indium(III) phosphate [P3$_{1}$21, trigonal] by r2SCAN meta-GGA -> unit-cell parameter a 4.937 Å, unit-cell parameter c 11.72 Å, volumetric mass density 4.226 g/cc, mean nearest-neighbour distance 1.619 Å; vs expt.: InPO4 (Cmcm): density = 4.9 g/cm³
Sn$_{3}$GeSi$_{2}$N$_{8}$ [Pm, monoclinic], (100)-plane biaxial strain: +1% by DFT (PBE) -> average electron effective mass 0.22 mₑ
TiNbGe$_{2}$Si$_{2}$ [C2, monoclinic], (100)-plane biaxial strain: +0.8% by DFT (PBE) -> atomic volume 15.6 Å³ per atom
Hf$_{4}$ZnSn [C2/m, monoclinic], (001)-plane biaxial strain: -1.5% by PET-OMat-S (machine-learned potential) -> energy relative to the unstrained structure 5.178 meV/atom, average in-plane stress (tensile positive) -2.459 GPa